First-principles data

With MACE-MPA-0 (machine-learned potential), we obtain for sodium magnesium zirconium selenide (Na2MgZrSe4) in #10 a shear modulus (VRH average) of 24.84 GPa, a VRH Young's modulus of 62.08 GPa, a Poisson's ratio ν_H in the Hill approximation of 0.249, a polycrystalline longitudinal elastic wave velocity v_l of 4.214 km/s, an isotropic aggregate V_S of 2.434 km/s and a Debye temperature derived from elastic moduli of 280.3 K.
With PET-OMat-S (machine-learned potential), we obtain for WNi3Ga2 intermetallic in #123 a shear modulus (VRH average) of 46.68 GPa, a VRH Young's modulus of 128.8 GPa, an elastic stiffness coefficient c11 of 240.1 GPa, an elastic stiffness coefficient c12 of 136.6 GPa, an elastic stiffness coefficient c13 of 170.8 GPa and an elastic stiffness coefficient c33 of 179.6 GPa.
With PET-MAD-S 1.6 (machine-learned potential), we obtain for gold cobalt selenide (AuCoSe2) in #194 a shear modulus (VRH average) of 32.68 GPa, a VRH Young's modulus of 87.56 GPa, an elastic stiffness coefficient c11 of 118.9 GPa, an elastic stiffness coefficient c12 of 47.83 GPa, an elastic stiffness coefficient c13 of 61.66 GPa and an elastic stiffness coefficient c33 of 322.0 GPa.
With EAM (force field), we obtain for AuAgCu2 intermetallic in #139 a shear modulus (VRH average) of 28.97 GPa, a VRH Young's modulus of 80.74 GPa, an elastic stiffness coefficient c11 of 172.7 GPa, an elastic stiffness coefficient c12 of 104.7 GPa, an elastic stiffness coefficient c13 of 122.7 GPa and an elastic stiffness coefficient c33 of 122.6 GPa.
With PET-OMat-S (machine-learned potential), we obtain for LaTi2Zn intermetallic in #99 a shear modulus (VRH average) of 25.45 GPa, a VRH Young's modulus of 67.59 GPa, an elastic stiffness coefficient c11 of 87.35 GPa, an elastic stiffness coefficient c12 of 44.72 GPa, an elastic stiffness coefficient c13 of 58.67 GPa and an elastic stiffness coefficient c33 of 95.19 GPa.
With PET-OMAD-S (machine-learned potential), we obtain for V4Cu2CN in #164 a shear modulus (VRH average) of 82.26 GPa, a VRH Young's modulus of 214.0 GPa, an elastic stiffness coefficient c11 of 288.2 GPa, an elastic stiffness coefficient c12 of 120.4 GPa, an elastic stiffness coefficient c13 of 125.0 GPa and an elastic stiffness coefficient c33 of 297.0 GPa.
Calculations on La2AsS in P4/mmm with PET-OMAD-S (machine-learned potential) yield a shear modulus (VRH average) of 23.36 GPa, a VRH Young's modulus of 63.30 GPa, an elastic stiffness coefficient c11 of 103.2 GPa, an elastic stiffness coefficient c12 of 87.36 GPa, an elastic stiffness coefficient c13 of 24.72 GPa and an elastic stiffness coefficient c33 of 173.2 GPa.
Calculations on AgHgBiF6 in P3 with SevenNet-l3i5 (machine-learned potential) yield a shear modulus (VRH average) of 14.73 GPa, a VRH Young's modulus of 41.56 GPa, an elastic stiffness coefficient c11 of 93.40 GPa, an elastic stiffness coefficient c12 of 64.28 GPa, an elastic stiffness coefficient c13 of 69.38 GPa and an elastic stiffness coefficient c33 of 106.8 GPa.
Calculations on Ga7P2As2Sb3 in #160 with PET-OMat-S (machine-learned potential) yield a shear modulus (VRH average) of 33.02 GPa, a VRH Young's modulus of 82.24 GPa, an elastic stiffness coefficient c11 of 101.4 GPa, an elastic stiffness coefficient c12 of 32.21 GPa, an elastic stiffness coefficient c13 of 25.71 GPa and an elastic stiffness coefficient c33 of 114.6 GPa.
With PET-OMAD-S (machine-learned potential), we obtain for Al5PAsSb3 in #44 a shear modulus (VRH average) of 30.66 GPa, a VRH Young's modulus of 78.43 GPa, a Poisson's ratio ν_H in the Hill approximation of 0.279, a Vickers hardness H_V from an empirical formula of 4.630 GPa, a polycrystalline longitudinal elastic wave velocity v_l of 5.071 km/s and an isotropic aggregate V_S of 2.808 km/s.
Calculations on strontium gallium aluminum selenide (SrGaAlSe4) in #125 with PET-OMat-S (machine-learned potential) yield a shear modulus (VRH average) of 15.91 GPa, a VRH Young's modulus of 39.65 GPa, an elastic stiffness coefficient c11 of 39.69 GPa, an elastic stiffness coefficient c12 of 16.77 GPa, an elastic stiffness coefficient c13 of 12.07 GPa and an elastic stiffness coefficient c33 of 80.27 GPa.
Calculations on Nb3V3C2N4 in #156 with MACE-MPA-0 (machine-learned potential) yield a shear modulus (VRH average) of 73.66 GPa, a VRH Young's modulus of 202.7 GPa, an elastic stiffness coefficient c11 of 352.4 GPa, an elastic stiffness coefficient c12 of 241.2 GPa, an elastic stiffness coefficient c13 of 218.8 GPa and an elastic stiffness coefficient c33 of 390.3 GPa.
With PET-MAD-S 1.6 (machine-learned potential), we obtain for InGa4As4Sb in Imm2 a shear modulus (VRH average) of 34.94 GPa, a VRH Young's modulus of 87.32 GPa, a Poisson's ratio ν_H in the Hill approximation of 0.249, a Vickers hardness H_V from an empirical formula of 5.277 GPa, a polycrystalline longitudinal elastic wave velocity v_l of 4.405 km/s and an isotropic aggregate V_S of 2.545 km/s.
Calculations on Ga3Al2P3As2 in #44 with GFN1-xTB (tight binding) yield a shear modulus (VRH average) of 34.80 GPa, a VRH Young's modulus of 88.30 GPa, a Poisson's ratio ν_H in the Hill approximation of 0.269, a Vickers hardness H_V from an empirical formula of 5.254 GPa, a polycrystalline longitudinal elastic wave velocity v_l of 5.415 km/s and an isotropic aggregate V_S of 3.045 km/s.
Calculations on GaAsO4 in #216 with PET-OMAD-S (machine-learned potential) yield a shear modulus (VRH average) of 19.33 GPa, a VRH Young's modulus of 54.45 GPa, an elastic stiffness coefficient c11 of 111.6 GPa, an elastic stiffness coefficient c12 of 92.77 GPa, an elastic stiffness coefficient c44 of 31.18 GPa and a Poisson's ratio ν_H in the Hill approximation of 0.408.
With PET-OMAD-S (machine-learned potential), we obtain for ScCu4In intermetallic in #216 a shear modulus (VRH average) of 60.27 GPa, a VRH Young's modulus of 154.9 GPa, an elastic stiffness coefficient c11 of 181.9 GPa, an elastic stiffness coefficient c12 of 88.99 GPa, an elastic stiffness coefficient c44 of 71.70 GPa and a Poisson's ratio ν_H in the Hill approximation of 0.285.
With PET-OMat-S (machine-learned potential), we obtain for vanadium ruthenium iridium oxide (VRuIr2O8) in #71 a shear modulus (VRH average) of 99.04 GPa, a VRH Young's modulus of 260.0 GPa, a highest Gamma-point phonon wavenumber of the calculated cell of 687.1 cm-1, a Poisson's ratio ν_H in the Hill approximation of 0.313, a polycrystalline longitudinal elastic wave velocity v_l of 6.525 km/s and an isotropic aggregate V_S of 3.407 km/s.
With PBEsol, we obtain for chalcopyrite MgSnP2 a shear modulus (VRH average) of 25.90 GPa, a VRH Young's modulus of 68.03 GPa, an elastic stiffness coefficient c11 of 83.43 GPa, an elastic stiffness coefficient c12 of 48.60 GPa, an elastic stiffness coefficient c13 of 50.64 GPa and an elastic stiffness coefficient c33 of 80.17 GPa.
Calculations on LaIrPoO6 in P312 with PET-MAD-S 1.6 (machine-learned potential) yield a shear modulus (VRH average) of 39.35 GPa, a VRH Young's modulus of 106.1 GPa, an elastic stiffness coefficient c11 of 208.9 GPa, an elastic stiffness coefficient c12 of 124.5 GPa, an elastic stiffness coefficient c13 of 89.93 GPa and an elastic stiffness coefficient c33 of 110.8 GPa.
Calculations on ScCo2BSi in #107 with SevenNet-l3i5 (machine-learned potential) yield a shear modulus (VRH average) of 74.66 GPa, a VRH Young's modulus of 199.4 GPa, an elastic stiffness coefficient c11 of 295.6 GPa, an elastic stiffness coefficient c12 of 158.1 GPa, an elastic stiffness coefficient c13 of 166.6 GPa and an elastic stiffness coefficient c33 of 251.2 GPa.
With MACE-MPA-0 (machine-learned potential), we obtain for Y2PdGa intermetallic in #123 a shear modulus (VRH average) of 36.21 GPa, a VRH Young's modulus of 94.04 GPa, an elastic stiffness coefficient c11 of 118.6 GPa, an elastic stiffness coefficient c12 of 53.18 GPa, an elastic stiffness coefficient c13 of 60.07 GPa and an elastic stiffness coefficient c33 of 116.2 GPa.
Calculations on Ca2MgNSb in #123 with LDA yield a shear modulus (VRH average) of 59.57 GPa, a VRH Young's modulus of 140.8 GPa, an elastic stiffness coefficient c11 of 154.4 GPa, an elastic stiffness coefficient c12 of 18.33 GPa, an elastic stiffness coefficient c13 of 42.91 GPa and an elastic stiffness coefficient c33 of 149.3 GPa.
With PET-MAD-S 1.6 (machine-learned potential), we obtain for SrPt3Sn2 intermetallic in #191 a shear modulus (VRH average) of 50.25 GPa, a VRH Young's modulus of 132.0 GPa, an elastic stiffness coefficient c11 of 161.8 GPa, an elastic stiffness coefficient c12 of 71.37 GPa, an elastic stiffness coefficient c13 of 89.08 GPa and an elastic stiffness coefficient c33 of 284.4 GPa.
Calculations on lithium rhodium nickel carbide (LiRh2NiC) in #123 with MACE-MPA-0 (machine-learned potential) yield a shear modulus (VRH average) of 65.69 GPa, a VRH Young's modulus of 172.4 GPa, an elastic stiffness coefficient c11 of 294.0 GPa, an elastic stiffness coefficient c12 of 102.5 GPa, an elastic stiffness coefficient c13 of 79.07 GPa and an elastic stiffness coefficient c33 of 272.6 GPa.